RPBE//r2SCAN+rVV10 run on H-covered GaN(000-1), neutral Ge atom on Ga's site, H on three top atoms in four, 1.05 nm² cell (remark: r2SCAN+rVV10 missed its lab check; its electronic state is in doubt; the polar slab has an unscreened field) finished: segregation energy from the sixth atomic layer to the second atomic layer, negative if favourable = -0.03 eV